Computed values

a free-standing (001) film of 6 cation layers cut from polar orthorhombic (Pca21) Hf0.5Zr0.5O2, polar axis c, Hf and Zr in alternate planes, 1×2 cell, with 2 × (OH⁻ added on the positive face and H⁺ added on the negative face), doped with 1 Ti for Hf per 53 Å² cell, dopants in the outermost cation layer at the polarization's negative face by r²SCAN on r²SCAN+rVV10 geometries (remark: the same calculation in r2SCAN+rVV10 missed its lab check) -> segregation energy from the film's middle (negative if favorable) -0.611 eV per Ti
freestanding (-111)-oriented monoclinic ZrO2 (P21/c) thin film with a thickness of 6 cation layers, bare, doped with 1 Ti for Zr per 44 Å² cell, dopants in the second cation layer by r²SCAN+rVV10 (remark: this method missed its lab check) -> segregation energy from the film's middle (negative if favorable) 0.004 eV per Ti